Calculations on CsNdZnTe3 [Cmcm] with r²SCAN+rVV10 (remark: 4f levels left out) yield a gap slope with pressure of -112 meV/GPa, a calculated gap slope with log volume of 2.25 eV, a calculated least direct gap slope with log volume of 1.07 eV and a hydrostatic bulk modulus of 20.1 GPa.

Calculations on NiCr2S4 [C2/m] with DFT (r2SCAN) yield a mean Bader basin volume (Ni) of 10.2 Å³, a mean Bader basin volume (Cr) of 9.4 Å³ and a mean Bader basin volume (S) of 21.0 Å³.